Simulation summary

Within r2SCAN+SOC, Bi at the Mo position in A15 Mo3Al (space group Pm-3n, no. 223) (1-in-24 replacement) is found to have a density of states within about 0.4 eV of the Fermi energy of 0.517 states/eV per atom.

Within r2SCAN, neutral Ge on the Mo site (site 2 of 3) in monoclinic Nb6Mo5Ge (space group C2/m, no. 12) (24-atom supercell) is found to have a density of states within about 0.4 eV of the Fermi energy of 0.559 states/eV per atom.